Computed values

orthorhombic PbSn<sub>3</sub>Te<sub>4</sub> in Cmmm by r²SCAN+rVV10 → tellurium 5s occupation number per atom 1.8, mean energy of the filled tellurium 5s states measured from the valence band edge -11.77 eV, tellurium 5p occupation number per atom 4.3, mean energy of the filled tellurium 5p states measured from the valence band edge -3.21 eV
orthorhombic Hf<sub>3</sub>Ag<sub>2</sub>In<sub>3</sub> in Immm by r²SCAN → hafnium 5d occupation number per atom 3.1, centre of gravity of the occupied Hf 5d states with respect to the Fermi energy -1.91 eV, silver 4d occupation number per atom 9.7, centre of gravity of the occupied Ag 4d states with respect to the Fermi energy -5.64 eV, indium 5s occupation number per atom 1.1, centre of gravity of the occupied In 5s states with respect to the Fermi energy -6.43 eV
tetragonal Ba<sub>2</sub>CuHgO<sub>4</sub> in P4/mmm by r²SCAN+U → barium 5p occupation number per atom 5.9, mean energy of the filled barium 5p states measured from the valence band edge -11.53 eV, copper 3d occupation number per atom 9.2, mean energy of the filled copper 3d states measured from the valence band edge -3.86 eV, mercury 5d occupation number per atom 9.6, mean energy of the filled mercury 5d states measured from the valence band edge -7.65 eV
triclinic KLi<sub>2</sub>TiCl<sub>6</sub> in P-1 by r²SCAN+U+rVV10 → potassium 3p occupation number per atom 6.0, mean energy of the filled potassium 3p states measured from the valence band edge -12.97 eV, titanium 3d occupation number per atom 2.4, mean energy of the filled titanium 3d states measured from the valence band edge -2.60 eV, chlorine 3p occupation number per atom 5.6, mean energy of the filled chlorine 3p states measured from the valence band edge -3.06 eV
trigonal CaInUCl<sub>6</sub> in P-31c by r²SCAN+U → indium 5s occupation number per atom 2.0, mean energy of the filled indium 5s states measured from the valence band edge -3.37 eV, indium 5p occupation number per atom 0.6, uranium 6d occupation number per atom 1.6, uranium 5f occupation number per atom 3.2, mean energy of the filled uranium 5f states measured from the valence band edge -0.06 eV
CrCo5 in Cm by r²SCAN → chromium 3d occupation number per atom 5.1, centre of gravity of the occupied Cr 3d states with respect to the Fermi energy -2.70 eV, cobalt 3d occupation number per atom 7.8, centre of gravity of the occupied Co 3d states with respect to the Fermi energy -2.68 eV
orthorhombic Cu<sub>6</sub>AgGa<sub>6</sub> in Immm by r²SCAN → copper 3d occupation number per atom 9.7, centre of gravity of the occupied Cu 3d states with respect to the Fermi energy -3.85 eV, silver 4d occupation number per atom 9.8, centre of gravity of the occupied Ag 4d states with respect to the Fermi energy -5.22 eV, gallium 4s occupation number per atom 1.3, centre of gravity of the occupied Ga 4s states with respect to the Fermi energy -6.61 eV
LaNiAg in Cmcm by r²SCAN → lanthanum 5d occupation number per atom 2.4, centre of gravity of the occupied La 5d states with respect to the Fermi energy -2.25 eV, lanthanum 4f occupation number per atom 0.2, centre of gravity of the occupied La 4f states with respect to the Fermi energy -1.81 eV, nickel 3d occupation number per atom 8.9, centre of gravity of the occupied Ni 3d states with respect to the Fermi energy -1.86 eV
orthorhombic Ti<sub>3</sub>Nb in Pmmn by r²SCAN → titanium 3d occupation number per atom 2.9, centre of gravity of the occupied Ti 3d states with respect to the Fermi energy -1.36 eV, niobium 4d occupation number per atom 4.6, centre of gravity of the occupied Nb 4d states with respect to the Fermi energy -1.69 eV
Ca3Ga4Al4 in Immm by r²SCAN → gallium 4s occupation number per atom 1.2, centre of gravity of the occupied Ga 4s states with respect to the Fermi energy -6.81 eV, gallium 4p occupation number per atom 2.7, centre of gravity of the occupied Ga 4p states with respect to the Fermi energy -2.77 eV, aluminum 3p occupation number per atom 2.2, centre of gravity of the occupied Al 3p states with respect to the Fermi energy -3.81 eV
tetragonal Ni<sub>4</sub>(PO<sub>4</sub>)<sub>3</sub> in I-42d by r²SCAN+U → nickel 3d occupation number per atom 8.2, centre of gravity of the occupied Ni 3d states with respect to the Fermi energy -2.92 eV, phosphorus 3p occupation number per atom 1.0, centre of gravity of the occupied P 3p states with respect to the Fermi energy -5.90 eV, oxygen 2p occupation number per atom 5.1, centre of gravity of the occupied O 2p states with respect to the Fermi energy -3.70 eV
orthorhombic CaCu<sub>2</sub>Ga<sub>5</sub> in Immm by r²SCAN → copper 3d occupation number per atom 9.7, centre of gravity of the occupied Cu 3d states with respect to the Fermi energy -3.94 eV, gallium 4s occupation number per atom 1.2, centre of gravity of the occupied Ga 4s states with respect to the Fermi energy -6.50 eV, gallium 4p occupation number per atom 2.3, centre of gravity of the occupied Ga 4p states with respect to the Fermi energy -3.89 eV
ordered Hf0.5Ti0.5CoBi in Pm by r²SCAN → hafnium 5d occupation number per atom 3.1, mean energy of the filled hafnium 5d states measured from the valence band edge -2.08 eV, titanium 3d occupation number per atom 2.9, mean energy of the filled titanium 3d states measured from the valence band edge -1.37 eV, cobalt 3d occupation number per atom 8.1, mean energy of the filled cobalt 3d states measured from the valence band edge -1.24 eV
intermetallic HoCu4Al8 in I4/mmm by r²SCAN → holmium 5d occupation number per atom 2.6, centre of gravity of the occupied Ho 5d states with respect to the Fermi energy -2.87 eV, copper 3d occupation number per atom 9.7, centre of gravity of the occupied Cu 3d states with respect to the Fermi energy -4.43 eV, aluminum 3p occupation number per atom 2.3, centre of gravity of the occupied Al 3p states with respect to the Fermi energy -4.47 eV
orthorhombic Y<sub>2</sub>Cu<sub>3</sub>Ga<sub>5</sub> in Ibam by r²SCAN → gallium 4p occupation number per atom 2.4, centre of gravity of the occupied Ga 4p states with respect to the Fermi energy -3.19 eV
YIrAs in I41md by r²SCAN → yttrium 4d occupation number per atom 2.0, centre of gravity of the occupied Y 4d states with respect to the Fermi energy -2.88 eV, iridium 5d occupation number per atom 8.1, centre of gravity of the occupied Ir 5d states with respect to the Fermi energy -2.72 eV, arsenic 4s occupation number per atom 1.5, centre of gravity of the occupied As 4s states with respect to the Fermi energy -12.10 eV